Simulation summary

1. rhombohedral sulfur: GW (G₀W₀@PBEsol) calculated energy gap 3.8 eV; vs measured: S (orthorhombic, Fddd): band gap 2.6 eV
2. Ti₂Cu₄Ni₂B (I4/mmm): MACE-MPA-0 (machine-learned potential) E_form 0.0 eV per atom
3. Mn3Co4Ga (P4/mmm): DFT (r2SCAN) E_form -0.2 eV per atom
4. Gd2BiO2 (I4/mmm), -2% biaxial strain in the (001) plane: DFT (r2SCAN) mean atomic volume 20 Å³/atom
5. C4H5N3O2 (P1): HSE06+D3(BJ) (remark: without LO-TO splitting) highest Γ-point phonon frequency 3265 cm^-1
6. LaTi₂BiO₆ (I4mm): v2-sregTM electronic density of states near the Fermi level (within about 0.2 eV) 0.440 states/eV per atom, spin polarisation near the Fermi level 44.76 %, largest local magnetic moment (spin contribution) 0.443 μB
7. C4H9NO4Se (Pc): HSE06+D3(BJ) (remark: doubtful: the cell isn't fully relaxed) calculated energy gap 5.2 eV
8. Ga₂In₂P₃As (Cmm2), Cmm2 configuration: DFT (r2SCAN) mean atomic volume 24 Å³/atom
9. BaSr₃Pt₄Te₄ (C2/m): MACE-MPA-0 (machine-learned potential) mean atomic volume 28 Å³/atom
10. CoPb (C2/m): OFR2 electronic density of states near the Fermi level (within about 0.2 eV) 0.791 states/eV per atom
11. TiAu₂In (P4/mmm): hybrid DFT (HSE06) electronic density of states near the Fermi level (within about 0.2 eV) 0.358 states/eV per atom, spin polarisation near the Fermi level 6.53 %, largest local magnetic moment (spin contribution) 0.875 μB
12. Hf₃PtS₄Te₄ (P2/m): r²SCAN+D3(BJ) E_form -1.0 eV per atom